First-principles data

With RPBE, we obtain for the N-doped bcc Mo Σ75 (3 -4 0)/(2 -11 10) 52.2° asymmetric GB (lowest-energy structure located, 2.69 solutes per nm²) (remark: not checked against measurements) a segregation energy from its most stable site in bulk Mo, mean per solute atom (negative if bound) of -1.89 eV.